DFT results

anti-ReO3 copper nitride, ε_[111] = +3%, uniaxial / DFT-PBEsol / energy relative to the unstrained cell: 1.812 meV/atom / uniaxial stress, positive in tension: 1.644 GPa
AlIn$_3$As$_3$Sb (#25) / PET-OMat-S (machine-learned potential) (remark: without LO-TO splitting) / highest zone-center phonon frequency: 312 cm-1
CdZn$_3$Be$_4$Se$_8$ (#1) / DFT-PBEsol / static dielectric constant: 9
lead metastannate (#148), P = 3 GPa / DFT-PBEsol / static dielectric constant: 14; vs experiment: PbSnO3 (phase not stated) at ambient pressure: static permittivity 12 (ceramic, 293 K, at 1 MHz)
PdCoSi (#129) / PBEsol+DMFT / largest lasting moment of a d shell in the paramagnet: 0.229 μB / largest instantaneous moment of a d shell: 1.357 μB / mass enhancement of the quasiparticles: 1.420
Lu2CrO6 (I-42m) / DFT-r2SCAN / calculated smallest direct gap: 2.629 eV
CuNiMg$_2$ (#123) / RPA@r²SCAN / formation energy: -0.1 eV/atom
Pt$_4$S$_2$Se$_5$Te (#156), (0001) biaxial strain, ε = +1.5% / r²SCAN+D3(BJ) (remark: without LO-TO splitting) / highest zone-center phonon frequency: 305 cm-1
NiYAs (#194) / DFT (LDA) / volume: 17 Å³/atom
ordered AlP$_{0.75}$As$_{0.25}$ (#115) / DFT-HSE06 / calculated band gap: 2.1 eV
hcp titanium, ε_[1$\bar{1}$00] = -0.8%, uniaxial / DFT-r2SCAN / calculated band gap: 0.0 eV; vs experiment: unstrained Ti (P63/mmc): band gap 0 eV (a metal, no gap)
SnSbAsO6 (P312) / SOGGA / lowest optical phonon at the zone centre (negative if imaginary): 82.78 cm⁻¹
NbFeF$_6$ (#225), (001) biaxial strain, ε = +1% / MVS / net magnetic moment: 0.4 μB/atom
TeSe$_2$ (#5), ε_[010] = -3%, uniaxial / r²SCAN+D3(BJ) / energy relative to the unstrained cell: 1.415 meV/atom / uniaxial stress, positive in tension: -0.554 GPa
cubic perovskite cesium magnesium chloride, P = 2 GPa / DFT-PBEsol / lowest optical phonon at the zone centre (negative if imaginary): 89.16 cm⁻¹ / mean electronic relative permittivity: 3.174 / long-wavelength refractive index (mean over directions): 1.782 / birefringence (extraordinary less ordinary index): 0.000
barium metaniobate (#12) / mBJ / mean electron effective mass: 1.21 m_e
Al$_2$Ag$_2$SeS$_3$ (#5) / DFT-PBEsol / longitudinal speed of sound in a polycrystal: 4.745 km/s / transverse speed of sound in a polycrystal: 2.147 km/s / elastic Debye temperature: 259.4 K
OsRb$_2$O$_2$F$_4$ (#12) / DFT-r2SCAN (remark: doubtful) / mean electron effective mass: 4.59 m_e
GaZnZr$_4$ (#97) / DFT-PBEsol / formation energy: -0.3 eV/atom
Co$_2$TiGe (#225), (110) biaxial strain, ε = +2% / DFT-r2SCAN / density of states within about 0.2 eV of the Fermi level: 0.207 states/eV per atom / mean Fermi velocity: 4.305 10⁵ m/s / spin polarisation near the Fermi level: 99.52 % / largest spin moment on one atom: 1.213 μB / energy relative to the unstrained cell: 11.01 meV/atom / mean in-plane stress, positive in tension: 6.917 GPa
Ti2VMoC4 (P2/m) / PET-MAD-S 1.6 (machine-learned potential) (remark: without LO-TO splitting) / highest zone-center phonon frequency: 711 cm-1
TaMo2 (Cmcm) / DFT-HSE06 / density of states within about 0.2 eV of the Fermi level: 0.350 states/eV per atom
AgEuSeF (#129), ε = +3% along [110], all other strain components zero / DFT-r2SCAN / lowest optical phonon at the zone centre (negative if imaginary): 36.56 cm⁻¹
RbSbTe2 (R-3m) / PET-OMat-S (machine-learned potential) / shear modulus (Hill average): 13.55 GPa / Young's modulus (Hill average): 34.33 GPa / elastic constant C11: 45.26 GPa / elastic constant C12: 11.23 GPa / elastic constant C13: 17.33 GPa / elastic constant C33: 38.87 GPa
MgBaOS (#186) / DFT-PBEsol / static dielectric constant: 10
HfGa$_2$MgO$_6$ (#146) / DFT-PBEsol / shear modulus (Hill average): 76.66 GPa / Young's modulus (Hill average): 201.4 GPa / elastic constant C11: 317.6 GPa / elastic constant C12: 157.4 GPa / elastic constant C13: 107.3 GPa
BiGaF6 (R-3) / DFT-HSE06 / volume: 17 Å³/atom
SnPb4SeTe4 (C2/m) / DFT-HSE06 / volume: 33 Å³/atom
W2SnS3Se3 (Cm) / evGW@r²SCAN / calculated smallest direct gap: 0.862 eV
RhTi$_4$ (#166) / DFT-PBEsol / resistivity times mean free path, ρλ (along c): 14.70 10⁻¹⁶ Ω m² / Poisson's ratio (Hill average): 0.296 / longitudinal speed of sound in a polycrystal: 6.162 km/s / transverse speed of sound in a polycrystal: 3.315 km/s / elastic Debye temperature: 442.6 K
MoWTaHf (#47), fixed TiTaWMo cell / DFT (LDA) / density of states within about 0.2 eV of the Fermi level: 1.111 states/eV per atom / mean Fermi velocity: 5.501 10⁵ m/s
AgAu$_2$Mg$_3$ (#123) / DFT-PBEsol / phonon-limited resistivity at 300 K: 6 μΩ cm